Simulation summary

rhombohedral sodium scandium sulfide (NaScS2) (No. 166), in the unit cell of NaAlS2 | evGW0@r²SCAN | theoretical band-gap energy 3.00 eV
cubic cobalt nickel silicide (CoNi3Si8) (No. 221), -1.5% [110] uniaxial strain | BEEF-vdW | DOS within ~0.4 eV of E_F 0.193 states/eV per atom | E_strained − E_unstrained 1.949 meV atom⁻¹ | uniaxial stress (tension positive) -2.971 GPa
K2NiF4-type dicalcium silicate, +3% shear, axes [001] and [100] | MACE-MPA-0 (machine-learned potential) | frequency of the lowest Γ-point optical mode (negative values denote imaginary frequencies) 180.8 cm-1
tetragonal yttrium silver silicide (YAg2Si2) (No. 139) | HISS | volume 18.3 A^3/atom
tetragonal intermetallic Mg4NiCu (No. 97) | hybrid DFT (HSE06) | compression modulus 59 GPa
tetragonal intermetallic VPd5Zn (No. 123) | DFT (PBEsol) | DOS within ~0.2 eV of E_F 0.454 states/eV per atom | G_VRH 72.37 GPa | Young's modulus (Voigt–Reuss–Hill average) 190.4 GPa | elastic modulus C11 260.8 GPa | elastic modulus C12 122.1 GPa | elastic modulus C13 148.5 GPa
tetragonal intermetallic Ta4CuGa (No. 97) | MACE-MPA-0 (machine-learned potential) (remark: without LO-TO splitting) | highest optical phonon frequency at Γ 221 cm-1
tetragonal intermetallic RuCuZn2 (No. 123) | hybrid DFT (HSE06) | formation energy per atom -0.16 eV/atom
monoclinic intermetallic Ti2TaW5 (No. 12), +4.5% (001) biaxial strain | r²SCAN+SOC | volume 16.9 A^3/atom
InAlS2 (C2/c) | DFT (r2SCAN) (remark: doubtful) | hole eff. mass (directional harmonic avg.) 0.312 m₀
orthorhombic Si2CSn (No. 42) | PET-MAD-S 1.6 (machine-learned potential) | formation energy per atom 0.40 eV/atom
rhombohedral magnesium aluminum gallium oxide (Mg3AlGaO6) (No. 160) | MACE-MPA-0 (machine-learned potential) | frequency of the lowest Γ-point optical mode (negative values denote imaginary frequencies) 77.89 cm-1